Task: estimate the optB88-vdW//rev-vdW-DF2 result for the reaction Ru(CH2CHCHCH2)(PhEt)* → Ru(cyclo[C(CH2CH2)CHCHCHCHCH])(CH2CHCHCH2)* + H* on Ru(10-15) precovered with 1.2 PhEt per nm² (1.69 nm² cell, PhEt: ethylbenzene) (remark: the same calculation in rev-vdW-DF2 missed its lab check on clean surfaces' barriers; the barrier may be too high, as the path starts above the reactants' lowest state).
Answer: saddle-point energy with respect to the gaseous reactant -3.78 eV